Computed values

PBEsol+DMFT predicts that CoFeNi5 in Imm2 has a largest persistent d-electron local moment in the paramagnet of 2.044 Bohr magnetons and a largest instantaneous d-electron local moment of 2.498 Bohr magnetons.

evGW@r2SCAN predicts that As2SSe2 in C2/m (pressurized to 0.5 GPa) has a calculated bandgap energy of 1.3 eV. When As2SSe2 (amorphous) at ambient pressure is measured, the optical gap is 1.62 eV (298 K, photon energy where absorption coefficient is about 8 cm-1, optical transmission).

PBEsol+U+D3(BJ) predicts that LuNSc2Zn in P4/mmm has a DOS within ~0.2 eV of E_F of 0.852 states/eV per atom, a modulus of rigidity (Hill average) of 82.55 GPa, an E_VRH of 200.0 GPa, an elastic constant C11 of 224.6 GPa, an elastic constant C12 of 79.74 GPa and an elastic constant C13 of 44.01 GPa.

HSE06 gives AuBaFSe in P4/nmm an electron effective mass of 0.32 m0.

evGW0@r2SCAN predicts that Cd2Se3TeZn2 in C2 (under biaxial strain of +1% in the (001) plane, other dimensions fixed) has a calculated minimum vertical band gap of 1.719 eV.

GW (G0W0@r2SCAN) gives S5SeSn3 in R3 a calculated minimum vertical band gap of 2.437 eV.

r2SCAN gives Al2AsP in P1 an orientationally averaged effective hole mass (harmonic average) of 0.314 m0 and an energy per atom referenced to the I-42d atomic arrangement of 2.547 meV per atom.

LDA predicts that AgGaS2 in I-42d (lattice fixed to that of AgGaSe2) has an electron effective mass of 0.08 m0.

rSCAN gives WC-type BRu (pressurized to 3 GPa) a DOS within ~0.2 eV of E_F of 0.265 states/eV per atom and a Fermi velocity averaged over the Fermi surface of 6.946 10⁵ m/s.

PET-MAD-S 1.6 (machine-learned potential) gives Si2TaTi in R-3m an average volume per atom of 16 Å3/atom.

r2SCAN+D3(BJ) predicts that NbS2 in P-6m2 has an E_f of -1.3 eV atom⁻¹. In the lab, NbS2 (phase not stated) shows a formation enthalpy of -356 kJ/mol, or -1.23 eV/atom (298.15 K).

r2SCAN predicts that CdMn3Se2Te2 in R3m (pressurized to 2 GPa) (remark: not the ground state) has a maximum local spin moment of 4.436 Bohr magnetons.

PBEsol predicts that 4H-Ag in P63/mmc (+4.5% shear strain between [1-100] and [11-20]) has a DOS within ~0.2 eV of E_F of 0.271 states/eV per atom, a Fermi velocity averaged over the Fermi surface of 13.69 10⁵ m/s, a ΔE vs. the undeformed cell of 3.325 meV per atom and a shearing stress of 1.703 GPa.

PET-OMat-S (machine-learned potential) gives Zn2Ge2PAs3 in P1 (P1 order) an E_f of -0.1 eV atom⁻¹.

PBEsol gives MnGa4 in Im-3m (+2% biaxial strain in the (110) plane, other dimensions held) (remark: not the ground state) a magnetic moment of 0.1 Bohr magnetons per atom.

PBEsol predicts that GaSi3Sr4 in Pmm2 has an average volume per atom of 28 Å3/atom.